Ru(0001) (clean surface), surface Ru atom (bonded to 9 Ru, and to C and Ru of the adsorbate; 0.1 Å above the adsorbate-free surface's top heavy atom; one of 2 alike) beside intact adsorbed (2,4-dimethylpentadienyl)(ethylcyclopentadienyl)ruthenium, areal coverage of 0.99 per square nanometer / r2SCAN ΔSCF on r2SCAN+rVV10 geometries (remark: its lab check passed, but had no case like this; partly dissociated, with a bond stretched by over 18%) / Ru 3d5/2 core-level binding energy relative to E$_F$ (calibrated against one experimental peak): 279.78 eV / Ru 3d5/2 chemical shift referenced to the substrate's own Ru 3d5/2 line: -0.21 eV / initial-state contribution to the Ru 3d5/2 core-level shift relative to the substrate peak: -0.22 eV / final-state term of ΔE$_B$(Ru 3d5/2) relative to the substrate peak: 0.01 eV